According to DD-r²SCAN, In-site Co in cubic diindium trioxide (In sublattice position coordinated by 6 O atoms, mean separation 2.18 Å, total spin magnetization 1 μB (charge state +1), 2 μB (charge state 0), metastable state of the 0 defect) (remark: a lower electronic state was found) has a (0/+1) CTL above the VBM of 1.43 eV and a (0/+1) CTL below the CBM of 2.09 eV.
At the DD-RSH-CAM level, interstitial Ag in cristobalite-like GeSe2 (space group I-42d) (remark: a lower state may be missing; less sure for a partly filled d or f shell; this method missed its lab check) shows a (-1/+1) CTL above the VBM of 2.25 eV and a (-1/+1) CTL below the CBM of 0.60 eV.
According to DD-RSH-CAM, S-site P in cubic ordered ZnSe0.25S0.75 (space group P-43m) (ordered alloy) (remark: this method missed its lab check) has a (-1/0) CTL above the VBM of 1.19 eV and a (-1/0) CTL below the CBM of 2.52 eV.
At the r2SCAN level, O-site N in ordered Hf0.5Zr0.5O2 (space group Pc) (initial O site with Hf×2, Zr×2 at ⟨d⟩ = 2.19 Å, final O site after gaining an electron with Hf×2, Zr×2 at ⟨d⟩ = 2.19 Å, spin moment 0 μB at q = +5, 1 μB at q = +4, metastable configuration for q = +4) (remark: it has rearranged away from the named sites; one charge is never the lowest (negative U); an unsure charge correction; a lower structure may be missing; this method missed its lab check) shows a (+4/+5) CTL above the VBM of 0.10 eV and a (+4/+5) CTL below the CBM of 4.37 eV.
According to HSE06, interstitial O in tetragonal ordered Ga0.5Al0.5Sb (space group P-4m2) (ordered alloy) (remark: a lower state may be missing; spin-orbit coupling matters here, and is left out; this method missed its lab check) has a (-2/0) CTL above the VBM of 0.78 eV and a (-2/0) CTL below the CBM of 0.31 eV.
At the HSE06 level, In-site Cd in cubic ordered In0.25Al0.75As (space group P-43m) (ordered alloy) (remark: may be too deep; not checked against measurements) shows a (-1/0) CTL above the VBM of 0.28 eV and a (-1/0) CTL below the CBM of 1.87 eV.
According to r2SCAN, Al-site Cu in alpha-aluminum(III) oxide (spin state with total moment 1 μB for defect charge -1 and 0 μB for defect charge -2) (remark: this method missed its lab check) has a (-2/-1) CTL above the VBM of 4.30 eV and a (-2/-1) CTL below the CBM of 2.85 eV.
At the r²SCAN with HSE06 band edges level, Ga-site Ru in cubic ordered Ga0.25Al0.75P (space group P-43m) (ordered alloy) (remark: less sure for a partly filled d or f shell) shows a (0/+1) CTL above the VBM of 1.13 eV, a (0/+1) CTL below the CBM of 1.18 eV, a (-1/0) CTL above the VBM of 1.81 eV and a (-1/0) CTL below the CBM of 0.50 eV.
At the HSE06 level, Te-site P in zinc-blende cadmium(II) telluride (space group F-43m) (remark: spin-orbit coupling matters here, and is left out; may be too deep; not checked against measurements) shows a (-1/0) CTL above the VBM of 0.18 eV and a (-1/0) CTL below the CBM of 1.40 eV. Experiment gives CdTe (F-43m) a defect level above the valence band of 68.2 meV (for P, acceptor, photoluminescence).
At the DD-r²SCAN level, a defect pair of interstitial H and a Si-site vacancy in 4H-carborundum (space group P63mc) (h configuration on the Si sublattice, M(q = 0) = 1 μ_B, M(q = -1) = 2 μ_B) (remark: may be a broken-symmetry spin state; the spin is unsure) shows a (-1/0) CTL above the VBM of 1.68 eV and a (-1/0) CTL below the CBM of 1.82 eV.
At the r²SCAN+rVV10 with HSE06 band edges + a hydrogenic model with r²SCAN's band mass level, interstitial Li in cubic ordered AlSb0.75As0.25 (space group P-43m) (ordered alloy) (remark: a lower state may be missing; spin-orbit coupling matters here, and is left out) shows a (0/+1) CTL above the VBM of 1.40 eV and a (0/+1) CTL below the CBM of 0.02 eV.
At the rev-vdW-DF2 level, W-substitutional Cr in freestanding ML 2H-WTe2 (remark: its spin or shape changed in this method; such values missed their lab check) shows a (-1/0) CTL above the VBM of 1.07 eV, a (-1/0) CTL below the CBM of 0.03 eV, a vacuum-referenced (0/-1) charge transition level of -3.83 eV, a (-2/-1) CTL above the VBM of 1.81 eV, a (-2/-1) CTL below the CBM of -0.71 eV and a vacuum-referenced (-1/-2) charge transition level of -3.09 eV.
At the r²SCAN+rVV10 with spin–orbit coupling level, Mo_i (within the layer) in free-standing single-layer MoSi2N4 (remark: the same atoms are lower as another defect; such values missed their lab check) shows a (0/+1) CTL above the VBM of 0.47 eV, a (0/+1) CTL below the CBM of 1.43 eV, a vacuum-referenced (+1/0) charge transition level of -5.00 eV, a (-1/0) CTL above the VBM of 2.21 eV, a (-1/0) CTL below the CBM of -0.31 eV and a vacuum-referenced (0/-1) charge transition level of -3.26 eV.
At the r2SCAN level, a defect pair of Hf-site Ti and Hf-site Si in monoclinic hafnium(IV) oxide (lowest formation energy configuration for each q) (remark: its two charges lie on unlike sites or axes; not checked against measurements) shows a (-1/0) CTL above the VBM of 3.26 eV, a shift per unit pressure of the (0/-1) defect level measured from the valence band edge, E_T − E_V of 24 meV/GPa and a shift per unit pressure of the (0/-1) trap depth measured from the conduction band edge, E_C − E_T of -19 meV/GPa.
According to HSE06, interstitial Ti in 1T-hafnium(IV) sulfide (remark: a lower state may be missing; not converged with the cell's size; a less sure level; less sure for a partly filled d or f shell; the guest may have taken a host atom's site; this method missed its lab check) has a (+3/+4) CTL above the VBM of 0.34 eV and a (+3/+4) CTL below the CBM of 1.52 eV.
According to HISS, Al-site Pd in w-aluminium nitride (spin state with total moment 1 μB for defect charge +2 and 2 μB for defect charge +1) (remark: this method missed its lab check) has a (+1/+2) CTL above the VBM of 0.39 eV and a (+1/+2) CTL below the CBM of 6.23 eV.
At the HISS level, a defect pair of interstitial C and In on a lattice site in diamond cubic elemental silicon (space group Fd-3m) (spin state with total moment 1 μB for defect charge 0 and 0 μB for defect charge -1) (remark: this method missed its lab check) shows a (-1/0) CTL above the VBM of 0.88 eV and a (-1/0) CTL below the CBM of 0.55 eV.
According to HSE06, an adatom of Au on the Se face on free-standing monolayer WSSe (Janus 2H) (remark: a charge is only barely stable; such values missed their lab check) has a (0/+1) CTL above the VBM of 0.12 eV, a (0/+1) CTL below the CBM of 2.11 eV and a vacuum-referenced (+1/0) charge transition level of -5.69 eV.
At the HSE06 level, a defect pair of O-site N and Zn-site Mg in monoclinic indium gallium zinc oxide (space group P2/m) (ordered-cation model, O site with local environment Ga×2, Zn×2, mean 2.03 Å, N↑ − N↓ equivalent to 1 μB at q = 0 and 0 μB at q = -1) (remark: the pair isn't bound at some charges) shows a (-1/0) CTL above the VBM of 2.06 eV and a (-1/0) CTL below the CBM of 0.96 eV.
At the r²SCAN with HSE06 band edges level, Zr-site Gd in monoclinic zirconium(IV) oxide (space group P21/c) (remark: the host's gap may be too narrow; the carriers probably lie mostly on the host's atoms; this method missed its lab check; 4f levels left out) shows a (-1/+1) CTL above the VBM of 0.79 eV and a (-1/+1) CTL below the CBM of 4.42 eV.
At the DD-RSH-CAM level, interstitial Ni in cubic yttrium sesquioxide (remark: a lower state may be missing; less sure for a partly filled d or f shell; a charge may not be stable; the carriers may be the host's own; the host's gap may be too wide; this method missed its lab check) shows a (+3/+4) CTL above the VBM of 0.64 eV, a (+3/+4) CTL below the CBM of 6.44 eV, a (+2/+3) CTL above the VBM of 0.80 eV, a (+2/+3) CTL below the CBM of 6.28 eV, a (-1/0) CTL above the VBM of 6.06 eV and a (-1/0) CTL below the CBM of 1.03 eV.
At the DD-RSH-CAM level, interstitial Ag in B-diniobium pentoxide (remark: a lower state may be missing; less sure for a partly filled d or f shell; an unsure finite-size correction; this method missed its lab check) shows a (+4/+5) CTL above the VBM of 0.63 eV and a (+4/+5) CTL below the CBM of 4.19 eV.
At the r2SCAN level, an In antisite on the P site in ZB indium monophosphide (spin state with total moment 2 μB for defect charge +2 and 3 μB for defect charge +1) (remark: the spin is unsure; this method missed its lab check) shows a (+1/+2) CTL above the VBM of 0.00 eV and a (+1/+2) CTL below the CBM of 1.03 eV.
According to r²SCAN with HSE06 band edges, O-site P in alpha-niobium(IV) oxide (space group I41/a) (16f Wyckoff site, 3 Nb neighbours, mean distance 2.04 Å) (remark: a charge may not be stable; the carriers probably lie mostly on the host's atoms; this method missed its lab check) has a (0/+1) CTL above the VBM of 0.96 eV and a (0/+1) CTL below the CBM of 0.54 eV.